vacant N site near the interface of Si3N4 on both polar faces of Al0.25Ga0.75N, 5.9 Å into the Al0.25Ga0.75N from interface 2, the N face, (000-1), of Al0.25Ga0.75N against Si3N4, total charge +1, reaction: the N vacancy + H2 → 2 H on its cations by DFT-r2SCAN (remark: one path at one site in one model; the start is hardly a minimum; only H's modes are counted, with one too many at the saddle; not checked against measurements) -> ZPE correction to the forward barrier (H) -0.015 eV, ZPE correction to Ea,fwd with D in place of H -0.011 eV, zero-point vibrational energy correction to the reverse activation barrier, ordinary hydrogen (¹H) 0.035 eV, ΔE_ZPE,rev (D) 0.025 eV, zero-point energy of the products minus that of the reactants, with hydrogen -0.050 eV, reaction ZPE change, products minus reactants, with D -0.036 eV
O vacancy near the o-Hf0.5Zr0.5O2(100)/a-Al2O3 interface, 2.1 Å into the orthorhombic Hf0.5Zr0.5O2 from interface 1, total charge 0, reaction: among the atoms of the O vacancy + H2, a step that breaks Zr-H, Hf-H and Al-O and forms Zr-H, Hf-O and O-H by DFT-r2SCAN (remark: one path at one site in one model; a more direct path may be much lower; only H's modes are counted; not checked against measurements) -> ZPE correction to the forward barrier (H) -0.042 eV, ZPE correction to Ea,fwd with D in place of H -0.030 eV, zero-point vibrational energy correction to the reverse activation barrier, ordinary hydrogen (¹H) -0.121 eV, ΔE_ZPE,rev (D) -0.085 eV, zero-point energy of the products minus that of the reactants, with hydrogen 0.078 eV, reaction ZPE change, products minus reactants, with D 0.055 eV